Calculated properties

We ran r2SCAN+rVV10 on monoclinic C₅H₉N₃O₂ in #14 and found that its Bader partial charge averaged over C sites is 0.98 e, its Bader partial charge averaged over H sites is 0.07 e, its Bader partial charge averaged over O sites is -1.25 e and its Bader partial charge averaged over N sites is -1.01 e.
We ran r2SCAN on Mg5In6Al in Immm and found that its Bader partial charge averaged over Mg sites is 1.44 e, its Bader partial charge averaged over In sites is -1.16 e and its Bader partial charge averaged over Al sites is -0.22 e.
We ran r2SCAN on triclinic AlAgSi₃O₈ in #2 and found that its Bader partial charge averaged over Ag sites is 0.74 e, its Bader partial charge averaged over Al sites is 2.59 e, its Bader partial charge averaged over Si sites is 3.35 e and its Bader partial charge averaged over O sites is -1.67 e.
When orthorhombic Ga₅Pt₃Zr₂ in #36 is calculated with r2SCAN, the Bader partial charge averaged over Zr sites is 1.68 e, the Bader partial charge averaged over Pt sites is -1.68 e and the Bader partial charge averaged over Ga sites is 0.33 e.
When monoclinic Zn₅Pd₂Ba₅ in #12 is calculated with r2SCAN, the Bader partial charge averaged over Ba sites is 1.12 e, the Bader partial charge averaged over Pd sites is -1.13 e and the Bader partial charge averaged over Zn sites is -0.67 e.
We ran r2SCAN on YPtIn2 in Cmcm and found that its Bader partial charge averaged over Y sites is 1.70 e, its Bader partial charge averaged over Pt sites is -1.73 e and its Bader partial charge averaged over In sites is 0.02 e.
We ran r2SCAN on Ca6Au5As in Immm and found that its Bader partial charge averaged over Ca sites is 1.40 e, its Bader partial charge averaged over Au sites is -1.33 e and its Bader partial charge averaged over As sites is -1.75 e.
We ran r2SCAN on HgCr2Se4 in Fd-3m and found that its Bader partial charge averaged over Hg sites is 0.45 e, its Bader partial charge averaged over Cr sites is 1.28 e and its Bader partial charge averaged over Se sites is -0.75 e.